Calculated properties

Zr2V3Pt (P63/mmc), neutral Pt-on-Zr antisite, 36-atom cell by HSE12 → density of states N(E) averaged over approximately E_F ± 0.4 eV 0.521 states/eV per atom
orthorhombic Mg2PdSc (#63), Ti substitutional on Sc (Ti_Sc), 1/6 substitution by HSE06 → density of states N(E) averaged over approximately E_F ± 0.4 eV 0.546 states/eV per atom
trigonal S4Se2Sn2Ta (#164), Ga substitutional on Sn (Ga_Sn), 1/8 substitution by r2SCAN+rVV10 → density of states N(E) averaged over approximately E_F ± 0.4 eV 0.313 states/eV per atom
trigonal O6RuTeTl (#149), neutral Li at an interstitial site (Li_i), 27-atom simulation cell by BEEF-vdW → density of states N(E) averaged over approximately E_F ± 0.4 eV 0.372 states/eV per atom, spin polarization near the Fermi level -30.91 %, total magnetic moment per cell 3.652 Bohr magnetons, highest spin moment of any atom 1.034 Bohr magnetons
monoclinic C5Sc8 (#12), neutral vacancy on the C sublattice (V_C) (site 1 of 3), 26-atom simulation cell by r2SCAN+D3(BJ)-ATM → density of states N(E) averaged over approximately E_F ± 0.4 eV 0.634 states/eV per atom
famatinite Cu3S4Sb by AM05 (remark: doubtful: the average over energy may be far from the value at the Fermi level itself, and can even change the other way) → density of states N(E) averaged over approximately E_F ± 0.4 eV 0.287 states/eV per atom
tetragonal CaPdY2 (#123), neutral vacancy on the Pd sublattice (V_Pd), 32-atom simulation cell by r²SCAN → density of states N(E) averaged over approximately E_F ± 0.4 eV 1.002 states/eV per atom
cubic CuRh2Si (#225), Ni substitutional on Cu (Ni_Cu), 1/8 substitution by HSE12s → density of states N(E) averaged over approximately E_F ± 0.4 eV 0.245 states/eV per atom, spin polarization near the Fermi level -24.00 %, total magnetic moment per cell 3.087 Bohr magnetons, highest spin moment of any atom 1.498 Bohr magnetons
La3Cu4P4 (Immm), neutral O interstitial, 33-atom cell by HSE06 → density of states N(E) averaged over approximately E_F ± 0.4 eV 0.240 states/eV per atom
hexagonal CaGa6Pd4 (#187), Al substitutional on Ga (Al_Ga) (11-fold site), with 16.7% aluminum by LDA (VWN) → density of states N(E) averaged over approximately E_F ± 0.4 eV 0.362 states/eV per atom
SnCdSe2 (P4/mmm), Ga substituting for Cd, 1 in 8 by r²SCAN → density of states N(E) averaged over approximately E_F ± 0.4 eV 0.171 states/eV per atom
triclinic CoMgZn11 (#2) by HISS → density of states N(E) averaged over approximately E_F ± 0.4 eV 0.247 states/eV per atom
HfZr2S2Te4 (Cm) by TM → density of states N(E) averaged over approximately E_F ± 0.4 eV 0.255 states/eV per atom
orthorhombic NbO8Ti3 (#25), neutral Nb-on-Ti antisite (Nb_Ti) (site 3 of 3), 24-atom simulation cell by HSE06 → density of states N(E) averaged over approximately E_F ± 0.4 eV 0.289 states/eV per atom
rhombohedral C18LaW17 (#160) by PBEsol → density of states N(E) averaged over approximately E_F ± 0.4 eV 0.285 states/eV per atom
cubic AlNbRu2 (#225) by LDA → density of states N(E) averaged over approximately E_F ± 0.4 eV 0.129 states/eV per atom
Ba3LaSr4Zn2 (Amm2) by r²SCAN → density of states N(E) averaged over approximately E_F ± 0.4 eV 1.129 states/eV per atom, ΔH_mix relative to Ba2Sr2Zn (I4/mmm) and La2Sr2Zn (I4/mmm) 15.47 meV atom⁻¹
tetragonal TeY5 (#123), Br substitutional on Te (Br_Te), 1/4 substitution by OFR2 → density of states N(E) averaged over approximately E_F ± 0.4 eV 1.341 states/eV per atom
rock-salt TaC (Fm-3m), Ir substituting for Ta, 1 in 16 by vdW-DF3-opt1 → density of states N(E) averaged over approximately E_F ± 0.4 eV 0.360 states/eV per atom
tetragonal CaLa4Te5 (#87), I substitutional on Te (I_Te) (next to 1 Ca and 5 La), 1/15 substitution by PBEsol → density of states N(E) averaged over approximately E_F ± 0.4 eV 0.631 states/eV per atom
tetragonal AgAl3Mn2 (#123), neutral vacancy on the Al sublattice (V_Al) (next to 4 Al and 8 Mn), 24-atom simulation cell by HSE06 → density of states N(E) averaged over approximately E_F ± 0.4 eV 0.297 states/eV per atom, spin polarization near the Fermi level -18.33 %, total magnetic moment per cell 27.35 Bohr magnetons, highest spin moment of any atom 3.677 Bohr magnetons
monoclinic AgGa2La2 (#12), neutral vacancy on the La sublattice (V_La) (11-fold site), 30-atom simulation cell by r2SCAN+SOC → density of states N(E) averaged over approximately E_F ± 0.4 eV 0.735 states/eV per atom
monoclinic Al6PtRh5 (#12), Ge substitutional on Al (Ge_Al) (next to 6 Al, 2 Pt and 6 Rh), 1/18 substitution by r²SCAN → density of states N(E) averaged over approximately E_F ± 0.4 eV 0.301 states/eV per atom
Sr6RhPt (P-31c), neutral Pt interstitial, 32-atom cell by PBEsol → density of states N(E) averaged over approximately E_F ± 0.4 eV 0.580 states/eV per atom
BaIrRhCu (R3m) by PBEsol → density of states N(E) averaged over approximately E_F ± 0.4 eV 0.886 states/eV per atom, spin polarization near the Fermi level -7.69 %, highest spin moment of any atom 0.266 Bohr magnetons
MAX-phase GaNTi2, Pb substitutional on Ti (Pb_Ti), with 25% lead by r2SCAN+rVV10+SOC → density of states N(E) averaged over approximately E_F ± 0.4 eV 0.444 states/eV per atom
tetragonal CoIr2Ni (#139), Zn substitutional on Co (Zn_Co), with 20% zinc by r²SCAN → density of states N(E) averaged over approximately E_F ± 0.4 eV 1.006 states/eV per atom, spin polarization near the Fermi level 8.92 %, highest spin moment of any atom 2.015 Bohr magnetons
cubic MoTaW2 (#225), neutral vacancy on the W sublattice (V_W), 32-atom simulation cell by BEEF-vdW → density of states N(E) averaged over approximately E_F ± 0.4 eV 0.579 states/eV per atom
trigonal Hf4Se10Ta (#164) by HSE06+D3(BJ) → density of states N(E) averaged over approximately E_F ± 0.4 eV 0.182 states/eV per atom
trigonal AlMgZn (#157), neutral Al-on-Zn antisite (Al_Zn) (next to 3 Al and 6 Mg), 27-atom simulation cell by MN15-L → density of states N(E) averaged over approximately E_F ± 0.4 eV 0.317 states/eV per atom
Zr2Ti4NbN7 (Immm), Mn substituting for Ti (site 1 of 2), 12.5% Mn by PBEsol → density of states N(E) averaged over approximately E_F ± 0.4 eV 0.414 states/eV per atom, spin polarization near the Fermi level 6.18 %, total magnetic moment per cell 4.101 Bohr magnetons, highest spin moment of any atom 3.521 Bohr magnetons
tetragonal Co4Nb5TiW2 (#139) by HSEsol → density of states N(E) averaged over approximately E_F ± 0.4 eV 0.491 states/eV per atom, spin polarization near the Fermi level 38.75 %, highest spin moment of any atom 1.863 Bohr magnetons